adsorbed Rh monomer at a type-B step (triangular microfacet) on Cu(111) / r2SCAN+rVV10 (remark: this method missed its lab check on metal adatoms; the adatom is metastable, as it's lower once it enters or rearranges the surface) / adatom binding energy at the foot of the step, relative to the free atom (negative if bound) -4.616 eV